Computed values

Ru(0001), with a quarter layer of O in hcp hollows (2×2), surface Ru atom (bonded to 9 Ru, and to Se of the adsorbate; 1.2 Å below the adsorbate-free surface's top heavy atom) beside intact adsorbed H2Se, coverage 0.99 per nm² by RPBE ΔSCF on r2SCAN+rVV10 geometries (remark: its lab check passed, but had no case like this; at best metastable, as a reacted form is lower) => Ru 3d5/2 XPS peak position on a Fermi-referenced binding-energy scale calibrated with one measured line 279.66 eV, E<sub>B</sub>(Ru 3d5/2) − E<sub>B</sub>(substrate Ru 3d5/2) -0.34 eV